According to HISS, V_N near the interface of SiO2 and Si3N4, with SiO2 on top (3.1 Å deep in the a-Si3N4 layer measured from interface 1, bonded to 3 Si) (remark: one site in one model; the same calculation in HSE06 missed its lab check) has a trap energy ET − EV for the +1/0 transition, with respect to the a-Si3N4 valence band of 2.39 eV and a trap energy ET − EV for the 0/-1 transition, with respect to the a-Si3N4 valence band of 3.35 eV.